Calculated properties

the (100) tetragonal ThGeTe surface [I4/mmm] (6.3 Å thick film) was studied in r2SCAN+SOC (remark: doubtful), where its DOS near E_F (about ±0.2 eV) equals 0.461 states/eV per atom.